First-principles data

crystal; space group; case; functional; result; measured
hexagonal HfBeSe2; P6_3mc; -; DFT-HSE06; calculated least direct gap 1.40 eV; -
monoclinic Ca2Sr2Li2Ge2Te4Se3; Cm; -; r2SCAN+rVV10; calculated band gap 1.43 eV; -
tetragonal GaAuCd2Te4; I-42m; -; DFT-r2SCAN; volume 32.5 Å³/atom; -
TiO2; Pbcn; -; DD-r2SCANH; calculated band gap 3.79 eV; TiO2 (anatase, I41/amd): band gap = 3.2 eV
triclinic Ti2Cr2O7; P-1; -; HSEsol; static dielectric constant 18.0; -
chalcopyrite SnMgSb2; -; temperature: 300; derived from AMSET without the carriers' screening of phonons (r2SCAN's bands fitted to HSE06's, with spin-orbit coupling), and from the phonons' Boltzmann equation (r2SCAN+rVV10); peak figure of merit with electrons at 600 K for the lattice scaled from 300 K 0.38; -
rhombohedral GaZnPS; R3m; temperature: 300, grain: 20; Boltzmann equation in r2SCAN; "mean lattice thermal conductivity at 300 K by the Boltzmann equation in r2SCAN 24.43 W/(m K); lattice thermal conductivity in its worst direction at 300 K by the Boltzmann equation in r2SCAN 20.31 W/(m K); ratio of the best direction's lattice thermal conductivity to the worst's at 300 K by the Boltzmann equation in r2SCAN 1.30; mean width of the phonons, as a share of their frequency, at 300 K by the Boltzmann equation in r2SCAN 1.32 %; share of the lattice thermal conductivity that is tunnelling between modes at 300 K by the Boltzmann equation in r2SCAN 1.60 %; mean lattice thermal conductivity in r2SCAN at 300 K in grains of 20 nm 4.03 W/(m K)"; -
hexagonal MoB2S4; P6_3/mmc; -; r2SCAN+rVV10; "density 3.75 g/cm³; energy above competing phases 13 meV/atom; cohesive energy 5.11 eV/atom"; -